Computed values

At the DFT (r2SCAN) level, P at the Σ19 (116)[1-10] symmetric tilt grain boundary in bcc Mo (most stable interstitial site, one solute atom per 0.61 nm²) (remark: this method missed its lab check) shows an energy of the segregated solute minus that of the solute on a substitutional site in bulk Mo of -2.32 eV.